Simulation summary

formula  space group  system  functional  remark  result
gas-phase proton-transfer reaction Nb(CH3O)5 + HCl → Nb(CH3O)4Cl + CH3OH  -  -  ωB97X-D3(BJ)  -  reaction entropy at 298 K and 1 bar 11.3 J/(mol K); zero-point contribution to the reaction enthalpy 12.2 kJ/mol
GaN with dual cation substitution by Be (8.33%) and Ge (8.33%) in the layered-hexagonal (h-BN-type) phase, layers held planar  -  0 GPa, Ga40Be4Ge4N48 quasirandom supercell, single configuration  PBEsol  not checked against measurements  energy relative to the wurtzite phase 431.3 meV per formula unit
Q³ α-cristobalite SiO2(101) surface (4.9 SiOH nm⁻²)  -  band of the bend of OH bonded to Si (mixed with the Si-O stretch of OH bonded to Si; motion of the slab's own bonds; the lower in wavenumber of 2 such; one mode per cell) at the reacting site before the step O-SiMe3* + HfCl4 → O-HfCl3* + SiMe3Cl (earlier: SiMe3(NMe2) binds at O-H and loses NMe2 as HNMe2), simulation cell of 1.6 nm²  PBEsol  not checked against measurements; rough, from few k-points  infrared intensity (per cell, summed over both in-plane directions) 44 km/mol
am-In2O3  -  O atom (bonded to 4 In; 2.44 Å from the defect) at interstitial H (charge -1; as H on metal; nearest metals In at 2.1 Å, In at 2.2 Å, In at 2.4 Å, In at 2.5 Å and In at 3.2 Å)  LAK on r²SCAN geometries  such values missed their lab check; a learned potential made the glass; usually not the lowest form at this charge; includes a lasting rearrangement of the glass  quadrupole coupling C_Q of ¹⁷O 1.77 MHz
cubic CoAl  Pm-3m  under uniaxial tension along [110], all other stress components relaxed  r²SCAN  run without spin, though a magnetic state lies lower at the highest stress; past the first instability in r2SCAN  volume change (at 12.5% tensile strain) 8.8 %; volume change (at 15% tensile strain) 10.7 %; volume change (at 17.5% tensile strain) 12.7 %; volume change (at 20% tensile strain) 14.6 %; volume change (at 22.5% tensile strain) 16.8 %; volume change (at 25% tensile strain) 18.7 %
8-formula-unit SrTiO3 perovskite supercell with 6 Nd substituted for Sr and 6 Al for Ti  -  a single unstressed quasi-random cell  HSE06 on r²SCAN+rVV10 geometries  not checked against measurements; the frozen 4f shell biases this method  energy relative to 0.25 perovskite SrTiO3 + 0.75 perovskite NdAlO3 74.3 meV per formula unit
a-InGaZnO (In:Ga:Zn = 3:2:1)  -  O atom (neighbours In at 2.02 Å (which has 5 O), In at 2.13 Å (6 O), In at 2.16 Å (5 O), In at 2.51 Å (5 O); 2.73 Å from the defect) at an O vacancy holding one H (charge +1; as H on metal; the missing O was bonded to 2 In, 1 Ga and 1 Zn; nearest metals Ga at 1.8 Å, Zn at 2.1 Å, In at 2.2 Å, In at 2.5 Å and In at 3.4 Å)  LAK on r²SCAN geometries  such values missed their lab check; a learned potential made the glass  quadrupole coupling C_Q of ¹⁷O 2.55 MHz; field-gradient asymmetry η 0.71
bare Ni(111) surface  -  ordered monolayer of the thiol C11H24S (R-SH → RS* + ½ H2, R = undecyl)  rev-vdW-DF2  not checked against measurements; a small difference, which magnifies errors  reaction energy per added molecule (on going from 3.85 to 4.81 per nm², negative if favourable) -2.5 eV; reaction energy per added molecule (on going from 4.81 to 5.50 per nm², negative if favourable) -2.5 eV
ordered inverse spinel Zn2SnO4  P4122  B_{Sn} defect  DD-RSH-CAM  a further charge may be stable; this method missed its lab check  lowest stable charge -1 e
amorphous HfO2 surface at a coverage of 6.7 OH per nm²  -  C atom (in C8H24N4Ta; bonded to 3 H and N; one of 8 alike) of the adsorbed product of the step O-H* + Ta(NMe2)5 → O-Ta(NMe2)4* + HNMe2, 0.84 nm⁻² coverage  HSE06 ΔSCF on r²SCAN+rVV10 geometries  not checked against measurements; one small patch, and a learned potential made the glass; the product may have lower forms  core-level C 1s binding-energy shift (relative to C bonded to 3 H and N in gaseous Ta(NMe2)5) -0.21 eV
Cl-doped cubic ZnS (F-43m) with 6.25% of the S sites substituted (1.6×10²¹ cm⁻³)  -  periodically doped with neutral impurities, r2SCAN cell parameters from before doping, excluding SOC  HSE06 on r²SCAN geometries  not checked against measurements  number of free electrons per dopant 1; calculated band gap of the undoped host 3.355 eV
rutile SnO2  P42/mnm  Hg on Sn's site, charge -1, spin 1/2, about C2h symmetry, nucleus: Sn with 6 O at 2.05 to 2.07 Å, 6.73 Å from the atom with the most spin, mean of 2 alike  DD-PBE0 on HSE06 geometries  -  net spin on the atom (in its Voronoi cell) 0.001 electrons
amorphous In-Ga-O with In:Ga = 3:1  -  O atom (bonded to 3 In; 3.23 Å from the defect) at interstitial H (charge -1; as H on metal; nearest metals In at 1.8 Å, In at 1.9 Å, In at 3.0 Å, In at 3.1 Å and In at 3.1 Å)  HSE06 on r²SCAN geometries  such values missed their lab check; a learned potential made the glass; usually not the lowest form at this charge  quadrupole coupling C_Q of ¹⁷O 5.42 MHz
the third transition state in the aqueous cleavage of the Si-N bond of Si(NHSiH3)(OH)2-NHSiH3 (a cluster model of silicon nitride) by OH⁻ with N(CH3)4⁺  -  3 further explicit waters, etchant at 1 mol/L, its parts already together, associative path; at this point: Si-N breaks and H transfer  ωB97M-V/SMD//B3LYP-D4  -  Si-N Wiberg bond order (bond to the leaving group) 0.22; intrinsic atomic orbital charge on the central Si 1.82 e; intrinsic atomic orbital charge on the leaving N -0.95 e
•Si≡Si3 defect near the HfO2/Si(001) interface  -  0.6 Å into the Si from interface 1, the upper (001) face of Si against HfO2, total charge 0, reaction: Si-H + HF → Si-F + H2  HISS  one path at one site in one model; an end point may not be fully relaxed; more than one step, with one saddle converged; not checked against measurements  forward barrier 1.44 eV
(110) slab in vacuum with 10 cation layers cleaved from bulk rock-salt GaN (space group Fm-3m)  -  2×2 supercell, 5 H2O adsorbed on each surface per 50 Å² cell  r²SCAN+rVV10  not checked against measurements  effective coordination number in cation layer 1 (counted from the surface, mean of both faces) 4.6; effective coordination number in cation layer 2 (counted from the surface, mean of both faces) 5.1; effective coordination number in cation layer 3 (counted from the surface, mean of both faces) 5.75; effective coordination number in cation layer 4 (counted from the surface, mean of both faces) 5.9; effective coordination number in cation layer 5 (counted from the surface, mean of both faces) 6.0
a shorted capacitor of tetragonal (P4mm) PbTiO3 (001) on SrO-ended SrRuO3(001) and under Pd(001)  -  17 cation planes thick, ending in TiO2, cubic perovskite SrRuO3 and fcc Pd strained to fit the film, abrupt single-domain model, polarized toward the top interface, planes counted from the interface that the polarization points away from  r²SCAN+rVV10  not checked against measurements  density of states at the Fermi level in cation plane 13 0.0010 per eV per cation; density of states at the Fermi level in cation plane 14 0.00051 per eV per cation; density of states at the Fermi level in cation plane 15 0.024 per eV per cation; density of states at the Fermi level in cation plane 16 0.020 per eV per cation; density of states at the Fermi level in cation plane 17 0.10 per eV per cation
wz-AlN:Zn,Ti with 8.33% Zn and 8.33% Ti as percentages of all cation sites  -  biaxially strained (-2%) (0001) film, single Al40Zn4Ti4N48 SQS, coherent polarization reversal through the layered hexagonal phase  r²SCAN  not checked against measurements  switching barrier 513.4 meV per formula unit; energy of the reversed state relative to the start, with the dopants left in place 4.3 meV per formula unit; spontaneous polarization (half the charge switched along c) 140.4 μC/cm²
bare (100) facet of ZrN  -  etch step ClF3(g) → Cl (on 1 Zr) + 3 F (each on 1 Zr) (ClF3 breaking its Cl-F bond), cell area 1.36 nm²  RPBE//r²SCAN+rVV10  not checked against measurements  reaction energy (from the separated reactants to the product) -14.45 eV
Ge(001)-(2×1) with no spectator adsorbates around the reaction site  -  reaction CH3* + H* → CH4(g) (recombinative desorption) at the two atoms of one dimer (Ge-CH3 and Sn-H), surface supercell of 2.56 nm²  transition-state theory on RPBE//r²SCAN+rVV10  r2SCAN+rVV10 missed its lab check on barriers; the surface rearranged as it relaxed  log10 of the rate constant of crossing the barrier in s⁻¹ (300 °C) -0.3; log10 of the rate constant of crossing the barrier in s⁻¹ (400 °C) 1.7; log10 of the rate constant of crossing the barrier in s⁻¹ (500 °C) 3.3
the reaction CH3OH* + Cl* → CH3O* + HCl* on Mo(110) precovered with 5.3 Cl per nm²  -  1.12 nm² cell  harmonic transition-state theory on RPBE//rev-vdW-DF2  an adsorbed state may be short-lived; the layer rearranges into a higher form than its reference, and a lower one may exist  log10 of the backward rate constant in s⁻¹ (300 °C, per site at unit coverages) 12.2
diamond cubic Si  Fd-3m  Bi_{Si}–Te_{Si} center, spin magnetic moments of 0 and 1 μB in charge states +3 and +2, respectively  HISS  one charge is never the lowest (negative U); the pair isn't bound at some charges; such values missed their lab check  emission width at 0 K (electron capture at charge +3) 0.09 eV
beta-Ga2O3  C2/m  W on Ga's site, charge +1, spin 1, on the Ga site with 6 O at a mean 2.00 Å, about C1 symmetry, nucleus: Ga with 4 O at 1.82 to 1.86 Å, 3.41 Å from the atom with the most spin  PBEsol on HSE06 geometries  -  quadrupole coupling eQVzz/h of ⁶⁹Ga -22.4 MHz; net spin on the atom (in its Voronoi cell) 0.011 electrons
the gas-phase dissociative ionization e⁻ + GaMe3(OMe2) → GaMe3⁺ + Me2O + 2 e⁻  -  -  CCSD(T)//ωB97X-D3(BJ)  not checked against measurements  thermochemical threshold energy at 0 K 9.25 eV
wurtzite-structure ZnS with 41.7% of its cation sites occupied by Mg  -  zero stress, single Zn28Mg20S48 SQS, homogeneous polarization switching via the nonpolar h-BN-like phase  r²SCAN  -  spontaneous polarization (half the charge switched along c) 59.9 μC/cm²
clean Pt(111)  -  reaction NMe2* + H* → HNMe2 (ligand's removal by adsorbed hydrogen; following HNMe2 → NMe2* + H*), surface supercell of 1.07 nm²  rev-vdW-DF2//r²SCAN+rVV10  not checked against measurements; its electronic state is in doubt  reaction energy (to the separated products) 0.73 eV; reaction energy (to the adsorbed products, before desorption) -0.71 eV; desorption energy of the gaseous product 1.44 eV
periclase (MgO)  -  H_{i} defect, spin magnetic moments of 0 and 1 μB in charge states +1 and 0, respectively  DD-r²SCAN  one charge is never the lowest (negative U); other motions may carry the capture; one vibration describes it poorly; from an extrapolated curve; such barriers missed their lab check, and real ones can be far lower  Marcus capture barrier (hole capture at charge 0) 0.54 eV
gaseous InCl(hfac)  -  name: chloro(hexafluoroacetylacetonato)indium  ωB97M-V//ωB97X-D3(BJ)  not checked against measurements  adiabatic ionization energy 7.68 eV
amorphous In-Ga-Zn oxide (In:Ga:Zn = 2:3:1)  -  O atom (bonded to 3 In and 1 Ga; to 2 In and 1 Ga without the defect; 3.88 Å from the defect) at an O vacancy (charge +2; the missing O was bonded to 2 In, 1 Ga and 1 Zn; nearest metals In at 2.1 Å, Ga at 2.2 Å, In at 2.3 Å, Zn at 2.6 Å and In at 3.2 Å)  HSE06 on r²SCAN geometries  such values missed their lab check; a learned potential made the glass; the sign means little, as η is near 1  quadrupole coupling C_Q of ¹⁷O -4.21 MHz
θ-Al2O3  C2/m  F on O's site next to interstitial H, charge -1, spin 1/2, on the O site with 3 Al at a mean 1.83 Å, about C1 symmetry, nucleus: O with 3 Al at 1.76 to 1.79 Å, 1.76 Å from the atom with the most spin  HSE06  this charge is never the stable one  net p spin on the atom (in its PAW sphere) 0.046 electrons
3C-SiC  F-43m  Sc_{Si} defect, 3C polytype, charge 0, spin 1/2, about C3v symmetry, nucleus: Si with 4 C at 1.88 to 1.89 Å, 3.3 Å from the atom with the most spin, mean of 3 alike  DD-PBE0 on HSE06 geometries  -  net spin on the atom (in its Voronoi cell) -0.001 electrons
tetragonal MoSi2  I4/mmm  Mo–vacancy pair on the Si sublattice  r²SCAN + transition-state theory with r²SCAN vibrations  this method missed its lab check on diffusion in compounds; uses lower magnetic states in which it wasn't relaxed  log10 of the defect's own diffusion coefficient in cm²/s at 300 °C (in the basal plane) -13.7